DFT results

At the ωB97M-V with measured sublimation enthalpies level, the reaction IrH(PF3)4(g) + CH3OH(g) + 7/4 O2(g) → Ir(s) + 4 PF3(g) + CO2(g) + 5/2 H2O(g) (remark: this method missed its lab check) shows a ΔH_rxn(298 K) of -5.68 eV. According to ωB97M-V with measured sublimation enthalpies, the reaction MoO2(acac)2(g) + CH3CH2OH(g) → Mo(s) + 5 CH2CHOH(g) + 2 CO(g) (acac: acetylacetonate) (remark: this method missed its lab check) has a ΔH_rxn(298 K) of 5.77 eV. At the ωB97M(2) with measured sublimation enthalpies level, the reaction Ru(tmm)(CO)3(g) + 11 O3(g) → Ru(s) + 7 CO2(g) + 3 H2(g) + 11 O2(g) (tmm: trimethylenemethane) (remark: the same calculation in ωB97M-V missed its lab check) shows a ΔH_rxn(298 K) of -44.11 eV. According to ωB97M-V with measured sublimation enthalpies, the reaction Rh(CH2CHCH2)(CO)2(g) + 1/2 CH3OH(g) → Rh(s) + CH3CHCH2(g) + 1/2 HCHO(g) + 2 CO(g) (remark: this method missed its lab check) has a ΔH_rxn(298 K) of 0.03 eV. At the CCSD(T) with measured sublimation enthalpies and rev-vdW-DF2's formation energy of the solid level, the reaction Ru(CO)5(g) + 3 [AlH(CH3)2]2(g) → RuAl6(s) + 5 CO(g) + 6 CH3(g) + 6 CH4(g) shows a ΔH_rxn(298 K) of 8.14 eV. At the ωB97M(2) with measured sublimation enthalpies and rev-vdW-DF2's formation energy of the solid level, the reaction Mo(C6H6)2(g) + 2 SiH3N(CH3)2(g) → MoSi2(s) + 2 C6H6(g) + 2 CH3NCH2(g) + 4 H2(g) (remark: the same calculation in ωB97M-V missed its lab check) shows a ΔH_rxn(298 K) of -0.24 eV.